Relaxed structures from a DFT study of an O dangling bond (backed by three Hf) near the interface of amorphous HfO2 on monolayer MoS2

They can include metastable forms and reference structures, such as a clean host or a free molecule. Learned potentials proposed many of the starting structures, and made any amorphous part.

A reaction's end (H8Hf46Mo16O96S32), relaxed in r2SCAN+rVV10:
198
Lattice="12.6898 0 0 0 10.9897 0 0 0 19.6023" pbc="T T T"
S 1.378 1.401 1.542
S 4.524 1.408 1.547
S 7.694 1.403 1.508
S 10.901 1.409 1.535
S 6.108 4.145 1.526
S 9.311 4.13 1.516
S 12.492 4.134 1.527
S 1.385 6.89 1.522
S 7.697 6.894 1.499
S 10.898 6.878 1.481
S 2.971 9.658 1.533
S 6.113 9.657 1.548
S 9.306 9.67 1.508
S 12.502 9.653 1.489
S 2.951 4.144 1.569
S 4.516 6.912 1.561
Mo 9.296 5.981 3.044
Mo 10.908 8.72 3.027
Mo 2.95 0.487 3.111
Mo 6.122 0.493 3.095
Mo 9.291 0.497 3.066
Mo 12.477 0.472 3.083
Mo 1.368 3.225 3.117
Mo 4.542 3.233 3.111
Mo 7.711 3.236 3.065
Mo 10.895 3.24 3.091
Mo 2.954 5.98 3.111
Mo 6.126 5.984 3.079
Mo 12.48 5.977 3.067
Mo 1.379 8.724 3.069
Mo 4.542 8.736 3.108
Mo 7.71 8.725 3.059
S 7.711 1.414 4.636
S 10.864 1.393 4.636
S 6.145 4.159 4.64
S 9.294 4.165 4.625
S 12.468 4.169 4.65
S 1.362 6.9 4.646
S 7.724 6.901 4.615
S 10.872 6.897 4.587
S 9.318 9.617 4.569
S 12.478 9.613 4.602
S 1.343 1.38 4.655
S 4.541 1.4 4.669
S 2.964 4.15 4.68
S 4.556 6.897 4.657
S 2.945 9.635 4.658
S 6.146 9.643 4.655
H 9.011 10.109 6.68
H 11.223 7.436 6.996
O 2.472 2.038 7.22
H 9.005 3.405 7.152
O 12.045 2.574 7.33
O 11.875 10.661 7.261
H 6.273 5.427 7.418
O 12.109 7.513 7.37
O 9.126 10.792 7.351
Hf 10.704 1.195 7.547
O 6.685 6.3 7.541
O 1.568 4.762 7.604
O 3.617 6.621 7.617
O 5.305 3.872 7.777
O 4.285 9.793 7.813
O 8.93 2.808 7.917
O 1.881 9.778 7.959
Hf 3.077 0.515 8.314
O 5.147 1.087 8.254
Hf 1.019 2.852 8.337
Hf 3.572 4.727 8.26
O 10.993 4.984 8.34
Hf 12.635 9.288 8.404
O 7.543 8.971 8.472
Hf 0.078 5.818 8.562
Hf 3.232 8.218 8.63
Hf 6.568 2.587 8.651
Hf 5.957 10.206 8.842
O 1.274 7.509 9.054
O 7.477 0.671 9.243
O 1.016 1.107 9.291
Hf 7.179 7.037 9.254
O 10.45 0.711 9.442
O 9.091 6.428 9.419
O 10.683 8.844 9.406
Hf 9.077 10.057 9.403
O 2.957 3.195 9.572
O 7.45 4.402 9.552
Hf 9.585 4.396 9.607
O 5.273 8.082 9.568
O 0.568 4.255 9.899
O 3.679 5.552 10.145
O 3.144 0.176 10.317
O 12.169 6.543 10.441
O 0.419 9.7 10.357
O 5.925 2.536 10.515
O 11.102 3.187 10.576
O 3.035 8.288 10.761
O 8.419 8.536 10.846
O 5.767 10.57 10.775
Hf 10.192 7.349 10.937
O 8.537 2.65 11.006
O 6.479 6.223 11.09
Hf 1.142 0.518 11.187
Hf 0.856 7.931 11.174
Hf 10.29 1.565 11.321
Hf 4.596 6.965 11.297
O 8.855 10.929 11.312
Hf 7.082 1.062 11.423
Hf 2.915 3.995 11.433
O 10.235 5.335 11.378
Hf 6.824 4.16 11.55
Hf 12.179 4.672 11.632
Hf 4.014 10.184 11.854
O 1.492 5.436 11.957
O 1.769 2.301 12.085
O 11.621 8.262 12.126
O 12.028 0.757 12.2
O 4.86 4.259 12.269
O 5.219 8.6 12.482
O 2.051 10.243 12.487
Hf 8.244 9.298 12.76
O 4.52 0.621 13.049
O 6.839 2.436 13.035
O 8.179 4.68 13.028
O 9.265 7.394 12.986
O 1.491 7.886 13.033
O 3.741 6.554 13.14
O 7.119 10.88 13.18
O 9.792 1.693 13.301
O 12.294 3.578 13.364
O 9.94 9.833 13.521
O 12.182 6.152 13.643
O 2.768 4.026 13.674
Hf 1.776 6.074 13.986
Hf 11.168 0.356 14.14
Hf 1.312 2.595 14.136
Hf 11.047 7.941 14.059
O 6.011 5.958 14.188
Hf 8.524 3.021 14.28
Hf 5.017 7.754 14.332
Hf 5.885 0.89 14.447
Hf 4.628 4.471 14.437
Hf 8.045 6.289 14.388
O 7.178 8.321 14.392
Hf 1.593 9.455 14.382
O 12.242 9.587 14.555
O 1.698 0.541 14.665
O 3.548 9.104 14.835
O 4.777 2.508 15.129
O 9.987 6.172 15.129
Hf 11.558 4.782 15.166
O 12.435 1.762 15.347
O 0.927 4.566 15.318
O 1.362 7.535 15.378
O 7.514 1.793 15.536
O 10.176 3.274 15.46
O 7.802 4.532 15.507
O 3.427 5.827 15.472
O 5.7 10.305 15.666
O 10.172 0.539 15.814
O 9.908 8.718 15.877
O 2.254 2.597 16.105
O 11.979 6.563 16.396
O 5.239 7.803 16.361
O 7.843 6.933 16.47
O 5.28 4.508 16.597
Hf 7.079 8.898 16.585
O 1.632 9.679 16.643
Hf 1.269 0.722 16.714
Hf 3.89 9.518 16.845
Hf 11.214 2.095 17.037
Hf 4.224 2.466 17.093
Hf 10.16 7.116 17.102
O 11.823 4.096 17.156
Hf 0.814 7.736 17.242
O 8.069 10.535 17.167
O 3.333 0.534 17.294
Hf 1.216 3.99 17.288
Hf 7.191 5.075 17.324
O 12.063 0.126 17.409
Hf 3.796 5.995 17.441
Hf 10.249 10.189 17.357
Hf 7.737 1.56 17.505
O 1.614 5.931 17.843
O 3.059 7.92 17.8
O 5.791 1.576 17.916
O 11.592 8.469 17.931
O 0.534 2.219 18.01
O 3.239 4.005 18.047
O 7.818 3.443 18.144
O 5.646 9.438 18.141
O 9.738 1.283 18.195
O 9.163 5.663 18.222
O 8.933 8.508 18.246
O 5.665 6.106 18.509
H 5.841 10.305 18.528
H 9.54 4.873 18.628
H 5.825 6.923 18.996
H 8.803 8.326 19.183

A reaction's end (H8Hf46Mo16O96S32), relaxed in r2SCAN+rVV10:
198
Lattice="12.6898 0 0 0 10.9897 0 0 0 19.6023" pbc="T T T"
S 4.345 1.31 1.546
S 7.53 1.306 1.528
S 9.134 4.048 1.542
S 5.936 4.052 1.526
S 12.302 4.05 1.546
S 1.2 6.794 1.536
S 4.339 6.81 1.55
S 7.533 6.809 1.518
S 10.703 6.79 1.529
S 2.78 9.563 1.537
S 9.102 9.573 1.542
S 12.3 9.569 1.531
S 1.188 1.311 1.558
S 10.713 1.315 1.571
S 2.762 4.048 1.565
S 5.936 9.559 1.557
Mo 2.768 0.395 3.115
Mo 5.94 0.398 3.1
Mo 9.106 0.397 3.107
Mo 12.298 0.389 3.113
Mo 1.187 3.136 3.127
Mo 4.361 3.139 3.104
Mo 7.53 3.144 3.08
Mo 10.713 3.155 3.117
Mo 2.775 5.885 3.109
Mo 5.948 5.89 3.078
Mo 9.112 5.891 3.08
Mo 12.299 5.891 3.092
Mo 1.196 8.628 3.083
Mo 4.357 8.639 3.104
Mo 7.524 8.633 3.086
Mo 10.705 8.632 3.065
S 5.956 4.066 4.639
S 7.53 6.806 4.634
S 10.692 6.806 4.628
S 9.117 9.523 4.616
S 12.296 9.524 4.623
S 1.177 1.295 4.675
S 4.361 1.309 4.667
S 7.517 1.323 4.657
S 10.691 1.312 4.666
S 2.791 4.059 4.675
S 9.107 4.071 4.651
S 12.295 4.083 4.666
S 1.195 6.806 4.657
S 4.375 6.802 4.651
S 2.769 9.54 4.66
S 5.948 9.552 4.664
H 9.009 10.131 6.697
H 11.242 7.478 6.981
H 9.013 3.434 7.147
O 2.507 2.092 7.207
O 12.062 2.609 7.321
O 11.914 10.717 7.251
H 6.316 5.458 7.44
O 12.128 7.563 7.356
O 9.167 10.806 7.368
Hf 10.721 1.231 7.541
O 1.61 4.812 7.599
O 6.739 6.327 7.559
O 3.655 6.656 7.658
O 5.353 3.915 7.802
O 4.329 9.856 7.806
O 8.948 2.843 7.919
O 1.918 9.849 7.95
Hf 3.126 0.584 8.311
O 5.205 1.138 8.261
Hf 1.039 2.902 8.316
Hf 3.613 4.755 8.278
O 11.027 5.035 8.314
Hf 12.667 9.339 8.383
O 7.601 9.005 8.487
Hf 0.114 5.868 8.551
Hf 3.257 8.29 8.605
Hf 6.626 2.631 8.662
Hf 6.011 10.244 8.835
O 1.296 7.575 9.032
O 7.529 0.706 9.262
O 1.06 1.168 9.287
Hf 7.25 7.066 9.263
O 10.488 0.751 9.444
O 9.16 6.48 9.437
O 10.743 8.883 9.424
Hf 9.136 10.084 9.419
O 5.335 8.133 9.545
O 2.987 3.22 9.579
Hf 9.646 4.449 9.601
O 7.513 4.455 9.564
O 0.569 4.295 9.855
O 3.777 5.541 10.171
O 3.192 0.23 10.315
O 0.45 9.772 10.336
O 5.988 2.58 10.531
O 12.231 6.579 10.452
O 11.145 3.226 10.574
O 3.081 8.342 10.713
O 5.819 10.6 10.772
O 8.483 8.568 10.867
O 8.58 2.689 11.013
Hf 10.263 7.387 10.982
O 6.53 6.263 11.1
Hf 1.182 0.568 11.173
Hf 4.651 7.037 11.236
Hf 0.878 8.009 11.153
Hf 10.339 1.61 11.323
O 8.914 10.963 11.334
Hf 7.136 1.094 11.424
O 10.293 5.369 11.384
Hf 3.036 3.986 11.456
Hf 6.911 4.201 11.566
Hf 12.247 4.699 11.627
O 1.575 5.378 11.936
Hf 4.069 10.245 11.851
O 1.837 2.32 12.095
O 12.073 0.804 12.21
O 11.684 8.313 12.154
O 4.965 4.225 12.313
O 5.242 8.632 12.482
O 2.098 10.272 12.459
Hf 8.314 9.332 12.769
O 4.584 0.711 13.011
O 9.335 7.433 13.017
O 1.585 7.893 12.973
O 6.927 2.469 13.065
O 8.255 4.722 13.072
O 3.81 6.534 13.065
O 7.163 10.902 13.183
O 9.848 1.766 13.3
O 12.365 3.61 13.374
O 12.26 6.175 13.586
O 9.986 9.859 13.581
O 2.856 4.024 13.699
Hf 1.868 6.067 13.929
Hf 11.206 0.388 14.148
Hf 1.366 2.615 14.128
O 6.101 5.98 14.196
Hf 11.143 7.97 14.155
Hf 8.6 3.07 14.32
Hf 5.02 7.721 14.292
Hf 1.67 9.466 14.33
Hf 5.944 0.968 14.417
Hf 4.731 4.476 14.438
Hf 8.135 6.346 14.418
O 7.223 8.365 14.395
O 12.345 9.641 14.531
O 1.757 0.557 14.663
O 3.642 9.184 14.791
O 4.822 2.533 15.161
Hf 11.635 4.904 15.152
O 10.039 6.237 15.161
O 1.008 4.624 15.319
O 1.577 7.54 15.296
O 12.485 1.768 15.35
O 10.274 3.384 15.447
O 3.573 5.885 15.419
O 7.54 1.87 15.586
O 7.901 4.621 15.567
O 5.722 10.426 15.68
O 10.144 0.715 15.759
O 10.142 8.817 15.952
O 2.279 2.594 16.107
O 12.056 6.889 16.184
O 5.295 7.854 16.309
Hf 7.034 8.974 16.503
O 5.38 4.559 16.612
O 7.964 7.117 16.615
O 1.707 9.677 16.635
Hf 1.262 0.715 16.694
Hf 3.937 9.573 16.811
Hf 11.241 2.201 16.984
Hf 4.253 2.435 17.11
O 11.902 4.23 17.142
Hf 1.098 7.7 17.189
O 3.336 0.551 17.311
Hf 1.284 3.985 17.27
Hf 10.298 7.254 17.269
O 8.038 10.528 17.31
O 12.059 0.07 17.385
Hf 7.291 5.168 17.375
Hf 3.927 5.958 17.414
Hf 10.14 10.366 17.374
Hf 7.726 1.636 17.554
O 1.792 5.901 17.758
O 3.183 7.92 17.759
O 5.796 1.576 17.983
O 0.509 2.234 17.968
O 3.32 3.98 18.042
O 5.652 9.452 18.122
O 9.748 1.428 18.156
O 7.774 3.499 18.21
O 9.267 5.675 18.2
O 5.741 6.196 18.513
O 12.139 7.696 18.46
O 9.852 8.746 18.495
H 5.87 10.299 18.54
H 9.671 4.927 18.655
H 5.873 7.045 18.954
H 11.902 8.296 19.178

A reaction's end (H8Hf46Mo16O96S32), relaxed in r2SCAN+rVV10:
198
Lattice="12.6898 0 0 0 10.9897 0 0 0 19.6023" pbc="T T T"
S 1.292 1.481 1.544
S 4.448 1.487 1.538
S 7.626 1.482 1.521
S 6.039 4.218 1.525
S 9.235 4.205 1.532
S 12.404 4.21 1.536
S 1.298 6.966 1.512
S 4.442 6.988 1.541
S 7.627 6.977 1.494
S 10.822 6.955 1.487
S 2.886 9.739 1.518
S 6.036 9.744 1.539
S 12.41 9.737 1.486
S 9.215 9.769 1.527
S 10.815 1.49 1.557
S 2.867 4.219 1.559
Mo 9.218 6.061 3.048
Mo 10.821 8.8 3.026
Mo 2.87 0.567 3.101
Mo 6.042 0.573 3.094
Mo 9.208 0.577 3.093
Mo 12.398 0.55 3.091
Mo 1.288 3.304 3.117
Mo 4.463 3.312 3.101
Mo 7.632 3.314 3.078
Mo 10.816 3.319 3.112
Mo 2.877 6.059 3.095
Mo 6.048 6.063 3.068
Mo 12.401 6.056 3.072
Mo 1.297 8.802 3.055
Mo 4.461 8.815 3.09
Mo 7.627 8.806 3.057
S 6.057 4.244 4.636
S 9.211 4.25 4.639
S 1.293 6.981 4.635
S 4.475 6.979 4.64
S 7.639 6.982 4.611
S 10.793 6.979 4.59
S 2.867 9.712 4.642
S 6.058 9.72 4.647
S 9.231 9.687 4.577
S 12.4 9.684 4.596
S 1.272 1.458 4.655
S 4.459 1.48 4.661
S 7.62 1.493 4.653
S 10.792 1.467 4.659
S 2.889 4.232 4.669
S 12.396 4.25 4.66
H 9.011 10.108 6.684
H 11.251 7.423 6.963
O 2.497 2.034 7.229
H 9.01 3.39 7.154
O 12.058 2.564 7.336
O 11.886 10.655 7.267
H 6.292 5.402 7.416
O 12.127 7.499 7.364
O 9.14 10.78 7.364
O 6.717 6.269 7.54
Hf 10.714 1.189 7.551
O 1.584 4.747 7.611
O 3.637 6.592 7.635
O 5.324 3.851 7.789
O 4.301 9.781 7.809
O 8.942 2.793 7.92
O 1.895 9.769 7.953
Hf 3.096 0.505 8.316
O 5.169 1.069 8.26
Hf 1.031 2.837 8.342
Hf 3.587 4.696 8.27
O 11.005 4.968 8.335
Hf 12.648 9.276 8.396
O 7.568 8.949 8.473
Hf 0.091 5.802 8.56
Hf 3.24 8.208 8.614
Hf 6.59 2.569 8.657
Hf 5.978 10.184 8.835
O 1.284 7.498 9.049
Hf 7.209 7.01 9.25
O 7.497 0.65 9.254
O 1.031 1.091 9.292
O 10.463 0.697 9.449
O 9.117 6.407 9.422
O 10.706 8.822 9.409
Hf 9.102 10.035 9.404
O 2.967 3.17 9.588
O 7.477 4.381 9.562
Hf 9.608 4.375 9.607
O 5.3 8.06 9.55
O 0.564 4.234 9.887
O 3.711 5.51 10.161
O 3.161 0.162 10.318
O 12.195 6.521 10.449
O 0.43 9.691 10.35
O 5.953 2.516 10.525
O 11.117 3.16 10.581
O 3.054 8.277 10.735
O 8.445 8.507 10.846
O 5.786 10.535 10.77
Hf 10.219 7.324 10.942
O 8.555 2.627 11.021
O 6.499 6.197 11.089
Hf 1.154 0.503 11.187
Hf 0.872 7.926 11.166
Hf 10.31 1.54 11.332
Hf 4.62 6.96 11.259
O 8.879 10.901 11.319
Hf 7.103 1.033 11.418
O 10.257 5.312 11.38
Hf 2.963 3.962 11.454
Hf 6.863 4.137 11.566
Hf 12.201 4.639 11.634
Hf 4.031 10.172 11.853
O 1.509 5.376 11.964
O 1.791 2.276 12.091
O 11.642 8.243 12.131
O 12.043 0.736 12.212
O 4.907 4.189 12.296
O 5.214 8.568 12.487
O 2.065 10.214 12.475
Hf 8.267 9.269 12.751
O 4.543 0.63 13.023
O 9.288 7.365 12.998
O 1.533 7.85 13.015
O 6.882 2.405 13.055
O 8.214 4.662 13.061
O 3.759 6.483 13.088
O 7.126 10.84 13.167
O 9.806 1.673 13.317
O 12.315 3.555 13.373
O 9.944 9.806 13.548
O 2.8 3.991 13.69
O 12.209 6.135 13.673
Hf 1.788 6.034 13.976
Hf 1.333 2.566 14.139
Hf 11.068 7.924 14.071
Hf 11.173 0.337 14.166
O 6.052 5.917 14.193
Hf 8.56 2.998 14.314
Hf 4.981 7.668 14.304
Hf 5.912 0.899 14.416
Hf 4.662 4.436 14.441
Hf 8.086 6.272 14.416
O 7.188 8.287 14.377
Hf 1.611 9.428 14.368
O 12.27 9.578 14.533
O 1.736 0.515 14.658
O 3.574 9.079 14.81
O 4.818 2.486 15.143
Hf 11.587 4.76 15.2
O 10.023 6.168 15.163
O 0.961 4.531 15.326
O 12.46 1.723 15.351
O 3.483 5.848 15.444
O 1.363 7.507 15.355
O 10.208 3.246 15.481
O 7.851 4.537 15.544
O 7.566 1.727 15.554
O 5.711 10.326 15.648
O 10.186 0.496 15.848
O 10.021 8.68 15.91
O 2.296 2.563 16.101
O 5.244 7.778 16.327
O 12.034 6.462 16.479
Hf 7.019 8.909 16.472
O 5.323 4.495 16.596
O 7.894 7.001 16.584
O 1.684 9.649 16.622
Hf 1.317 0.694 16.71
Hf 3.893 9.485 16.829
Hf 11.257 2.05 17.057
Hf 4.274 2.41 17.108
O 11.871 4.031 17.175
Hf 10.254 7.101 17.168
Hf 0.9 7.687 17.244
O 3.368 0.5 17.302
Hf 1.263 3.944 17.295
O 8.117 10.35 17.34
O 12.127 0.109 17.422
Hf 7.242 5.045 17.362
Hf 3.845 5.947 17.438
Hf 10.354 10.124 17.405
Hf 7.791 1.465 17.521
O 3.094 7.883 17.791
O 5.837 1.498 17.915
O 1.7 5.869 17.854
O 11.787 8.474 17.875
O 0.598 2.177 18.024
O 3.301 3.949 18.048
O 7.815 3.364 18.126
O 5.646 9.39 18.111
O 9.78 1.243 18.217
O 9.228 5.574 18.18
O 5.695 6.087 18.516
H 5.85 10.248 18.514
H 9.626 4.798 18.592
O 9.488 8.485 18.601
H 8.568 8.537 18.874
H 5.848 6.91 18.998

A reaction's end (H8Hf46Mo16O96S32), relaxed in r2SCAN+rVV10:
198
Lattice="12.6898 0 0 0 10.9897 0 0 0 19.6023" pbc="T T T"
S 1.354 1.435 1.529
S 4.498 1.442 1.534
S 7.669 1.436 1.49
S 10.876 1.439 1.518
S 6.081 4.177 1.514
S 9.287 4.159 1.503
S 12.466 4.163 1.513
S 1.359 6.921 1.505
S 4.491 6.943 1.547
S 7.67 6.924 1.473
S 10.871 6.906 1.457
S 2.944 9.692 1.516
S 6.086 9.694 1.534
S 9.272 9.694 1.465
S 12.478 9.687 1.468
S 2.925 4.176 1.558
Mo 9.265 0.52 3.043
Mo 9.268 6.013 3.023
Mo 12.453 6.009 3.049
Mo 7.688 8.754 3.03
Mo 10.877 8.752 2.995
Mo 2.924 0.52 3.097
Mo 6.096 0.527 3.08
Mo 12.452 0.503 3.066
Mo 1.342 3.257 3.104
Mo 4.517 3.265 3.099
Mo 7.686 3.268 3.05
Mo 10.869 3.269 3.078
Mo 2.928 6.013 3.097
Mo 6.103 6.017 3.063
Mo 1.352 8.756 3.05
Mo 4.515 8.769 3.09
S 9.291 9.644 4.542
S 1.317 1.411 4.641
S 7.69 1.442 4.617
S 10.836 1.417 4.621
S 6.121 4.192 4.626
S 9.268 4.199 4.609
S 12.44 4.201 4.636
S 1.335 6.933 4.628
S 4.531 6.931 4.641
S 7.701 6.936 4.595
S 10.844 6.934 4.563
S 12.445 9.641 4.579
S 2.918 9.666 4.641
S 6.125 9.673 4.633
S 4.517 1.431 4.656
S 2.938 4.183 4.667
H 9.001 10.106 6.672
H 11.257 7.428 6.962
O 2.477 2.026 7.224
H 8.997 3.399 7.152
O 12.051 2.566 7.332
O 11.886 10.655 7.268
O 9.133 10.781 7.347
H 6.285 5.417 7.417
O 12.129 7.502 7.369
Hf 10.71 1.186 7.538
O 6.697 6.29 7.545
O 1.576 4.75 7.61
O 3.627 6.61 7.62
O 5.314 3.861 7.781
O 4.292 9.784 7.821
O 8.929 2.805 7.92
O 1.89 9.767 7.965
Hf 3.082 0.506 8.32
O 5.15 1.079 8.264
Hf 1.025 2.84 8.338
Hf 3.58 4.716 8.258
O 11.003 4.971 8.343
Hf 12.643 9.279 8.408
O 7.547 8.965 8.472
Hf 0.086 5.807 8.564
Hf 3.239 8.208 8.633
Hf 6.573 2.577 8.66
Hf 5.963 10.2 8.848
O 1.284 7.496 9.062
O 7.481 0.664 9.245
O 1.026 1.098 9.297
Hf 7.189 7.03 9.256
O 10.448 0.711 9.438
O 9.099 6.418 9.416
O 10.69 8.839 9.405
Hf 9.083 10.05 9.398
O 2.967 3.186 9.575
O 7.454 4.391 9.562
Hf 9.59 4.387 9.605
O 5.284 8.07 9.572
O 0.581 4.24 9.91
O 3.68 5.546 10.145
O 3.156 0.173 10.326
O 12.173 6.526 10.437
O 0.435 9.689 10.359
O 5.933 2.525 10.53
O 11.102 3.178 10.576
O 3.049 8.284 10.766
O 8.425 8.525 10.842
O 5.779 10.561 10.787
Hf 10.2 7.342 10.934
O 8.536 2.641 11.019
O 6.489 6.21 11.097
Hf 1.147 0.506 11.192
Hf 0.863 7.913 11.178
Hf 10.292 1.555 11.32
Hf 4.604 6.951 11.294
O 8.855 10.921 11.307
Hf 7.091 1.051 11.435
Hf 2.906 3.992 11.429
O 10.236 5.326 11.38
Hf 6.83 4.148 11.558
Hf 12.178 4.658 11.635
Hf 4.023 10.169 11.855
O 1.487 5.443 11.96
O 1.77 2.296 12.088
O 11.638 8.25 12.109
O 12.028 0.756 12.199
O 4.859 4.243 12.271
O 5.238 8.583 12.484
O 2.065 10.242 12.493
Hf 8.247 9.282 12.757
O 8.189 4.659 13.046
O 9.276 7.381 12.983
O 1.514 7.883 13.035
O 4.533 0.575 13.088
O 6.846 2.417 13.064
O 3.754 6.536 13.139
O 7.136 10.872 13.198
O 9.789 1.691 13.306
O 12.292 3.576 13.371
O 9.952 9.831 13.476
O 2.757 4.028 13.677
O 12.191 6.149 13.671
Hf 1.768 6.069 13.991
Hf 11.159 0.348 14.138
Hf 1.302 2.593 14.136
Hf 11.066 7.94 14.052
O 6.024 5.939 14.193
Hf 8.528 3.007 14.303
Hf 5.033 7.735 14.323
Hf 4.62 4.471 14.428
Hf 8.062 6.271 14.383
O 7.195 8.307 14.405
Hf 1.611 9.456 14.384
Hf 5.903 0.883 14.466
O 12.273 9.608 14.506
O 1.724 0.545 14.666
O 3.583 9.099 14.845
O 4.797 2.515 15.125
O 9.978 6.167 15.144
Hf 11.546 4.799 15.21
O 12.427 1.728 15.34
O 0.919 4.569 15.334
O 1.333 7.535 15.376
O 10.18 3.256 15.48
O 7.799 4.512 15.542
O 3.427 5.841 15.472
O 7.546 1.761 15.591
O 5.785 10.318 15.735
O 10.146 0.472 15.825
O 10.051 8.718 15.782
O 2.248 2.602 16.1
O 5.282 7.794 16.355
O 11.954 6.54 16.468
O 7.846 6.927 16.464
O 5.266 4.519 16.605
Hf 7.052 8.845 16.645
O 1.649 9.675 16.637
Hf 1.297 0.72 16.71
Hf 3.887 9.511 16.852
Hf 11.227 2.075 17.039
Hf 4.217 2.486 17.089
Hf 10.095 7.16 17.137
O 11.822 4.066 17.175
Hf 0.809 7.715 17.246
O 3.356 0.528 17.282
Hf 1.207 3.982 17.298
Hf 7.162 5.122 17.338
Hf 10.358 10.112 17.334
O 12.106 0.119 17.426
Hf 3.777 5.976 17.451
Hf 7.728 1.729 17.575
O 7.781 10.618 17.64
O 3.055 7.905 17.777
O 5.774 1.684 17.949
O 1.612 5.919 17.861
O 11.628 8.495 17.933
O 0.552 2.204 18.012
O 3.228 4.003 18.057
O 8.953 8.634 18.06
O 9.716 1.331 18.17
O 9.145 5.661 18.209
O 5.577 9.321 18.196
O 7.749 3.54 18.287
H 8.106 10.133 18.427
O 5.643 6.145 18.508
H 5.794 10.15 18.644
H 9.504 4.89 18.663
H 5.781 6.974 18.985
